Calculated properties

r²SCAN predicts that beta-calcium pentafluoroaluminate(0 1 1) surface (terminated by half a layer of F, with F beneath) has a specific surface energy of 0.63 J/m^2.
r2SCAN+rVV10 gives trigonal GST-225(01-11) surface (Te-terminated, with Ge beneath) a specific surface energy of 0.43 J/m^2.
r²SCAN predicts that the (100) surface of Zn4P6N12Te (I-43m) (ending in half a plane of P over 2 Zn) has a specific surface energy of 2.06 J/m^2.
r²SCAN gives a (1 0 1)-oriented surface of Pd8In2Se (palladium indium selenide) (P4/mmm) (terminated by half a layer of Pd, with Pd and Pd beneath) a specific surface energy of 1.32 J/m^2.
r²SCAN gives a (1 1 6)-oriented surface of Ca2Pt7AlP3 (calcium platinum aluminum phosphide) (I-4m2) (PtP-terminated, with 2 Pt beneath) a specific surface energy of 1.09 J/m^2.
r2SCAN+rVV10 predicts that BiSbS3(1 0 1) surface (Pnma) (S-terminated, with S beneath) has a specific surface energy of 0.37 J/m^2.
r2SCAN+U predicts that double perovskite Y2CoRuO6(0 1 0) surface (terminated by half a layer of O, with half a layer of O and Y beneath) has a specific surface energy of 1.71 J/m^2.
r²SCAN predicts that a (0 0 1)-oriented surface of CaHfPt2 intermetallic (P4/mmm) (terminated by half a layer of Ca, with Pt beneath) has a specific surface energy of 1.06 J/m^2.
r²SCAN gives rock-salt zinc(II) oxide(2 1 0) surface (Fm-3m) (terminated by half a layer of ZnO, with ZnO beneath) a specific surface energy of 1.33 J/m^2.
r²SCAN predicts that a (1 1 0)-oriented surface of ZnAl2Se4 (zinc aluminum selenide) (I-4) (terminated by half a layer of AlSe2, with ZnAlSe2 beneath) has a specific surface energy of 0.70 J/m^2.
r²SCAN gives a (0 0 1)-oriented surface of TaNb11 intermetallic (Immm) (terminated by 4 Nb, with TaNb3 beneath) a specific surface energy of 2.43 J/m^2.
r2SCAN+rVV10 gives a (1 1 1)-oriented surface of Ba2Cd2Sb3 (barium cadmium antimonide) (C2/m) (Ba-terminated, with Cd beneath) a specific surface energy of 0.55 J/m^2.
r²SCAN gives a (10-11)-oriented surface of ScAl3 (scandium trialuminide) (R-3m) (terminated by half a layer of ScAl, with Sc beneath) a specific surface energy of 1.35 J/m^2.
r²SCAN gives the (111) surface of L12 TiCo3 (Pm-3m) (ending in TiCo3 over TiCo3) a specific surface energy of 2.42 J/m^2.
r2SCAN+rVV10 gives the (10-10) surface of Bi2In2Te5 (P-3m1) (ending in Te (out of BiTe2) over BiTe (out of BiTe2) and In2Te) a specific surface energy of 0.46 J/m^2.
r²SCAN predicts that a (10-11)-oriented surface of Ti6Sn2N (titanium tin nitride) (P-3m1) (terminated by 2 Ti, with TiSn beneath) has a specific surface energy of 1.87 J/m^2.
r2SCAN+rVV10 gives the (100) surface of SiTe2 (Ibam) (ending in Te over Si) a specific surface energy of 0.16 J/m^2.
r²SCAN predicts that fluorite europium difluoride(1 0 0) surface (terminated by half a layer of Eu, with 2 F beneath) has a specific surface energy of 0.86 J/m^2.
r²SCAN predicts that HoRu2SiC(0 0 1) surface (Cmcm) (terminated by half a layer of HoSi, with Ru beneath) has a specific surface energy of 2.28 J/m^2.
r2SCAN+rVV10 gives Ba2GeS4(1 0 1) surface (Pnma) (terminated by 2 S, with Ba, S and Ge beneath) a specific surface energy of 0.58 J/m^2.
r²SCAN predicts that a (1 0 1)-oriented surface of Rb3MnH5 (rubidium manganese hydride) (I4/mcm) (terminated by half a layer of H, with H and Rb beneath) has a specific surface energy of 0.27 J/m^2.
r²SCAN predicts that a (1 1 0)-oriented surface of Zr4N (zirconium nitride) (Cmce) (terminated by half a layer of N, with 2 Zr beneath) has a specific surface energy of 2.06 J/m^2.
r²SCAN predicts that the (100) surface of Pd8Al21 (I41/a) (ending in half a plane of Al over Al and Al) has a specific surface energy of 1.34 J/m^2.
r²SCAN predicts that a (10-14)-oriented surface of GaRuF6 (gallium ruthenium fluoride) (R-3) (F-terminated, with F and GaRuF2 beneath) has a specific surface energy of 0.77 J/m^2.
r²SCAN predicts that a (1 0 0)-oriented surface of CeRhSi3 (cerium rhodium silicide) (I4mm) (CeRhSi3-terminated, with CeRhSi3 beneath) has a specific surface energy of 1.27 J/m^2.
r²SCAN predicts that a (1 0 1)-oriented surface of TaVO5 (tantalum vanadium oxide) (Pnma) (terminated by half a layer of O, with Ta beneath) has a specific surface energy of 1.03 J/m^2.
r²SCAN predicts that a (3 1 -1)-oriented surface of Sc2Ti2N3 (scandium titanium nitride) (C2/m) (Ti-terminated, with Sc2N3 beneath) has a specific surface energy of 1.53 J/m^2.
r²SCAN gives KTe3O6F(0001) surface (R-3) (K-terminated, with 3 O beneath) a specific surface energy of 0.17 J/m^2.
r²SCAN predicts that the (110) surface of A15 Mo3Sn (Pm-3n) (ending in half a plane of Sn over Mo) has a specific surface energy of 2.35 J/m^2.
r²SCAN predicts that cubic rubidium hexafluorotitanate(3 3 1) surface (Fm-3m) (terminated by 2 F, with RbF beneath) has a specific surface energy of 0.15 J/m^2.
r²SCAN predicts that the (0001) surface of LiSrP (P63/mmc) (ending in half a plane of LiP over Sr) has a specific surface energy of 0.98 J/m^2.
r²SCAN gives a (1 0 0)-oriented surface of V12O29 (vanadium oxide) (C2/m) (terminated by half a layer of O, with O and O beneath) a specific surface energy of 0.27 J/m^2.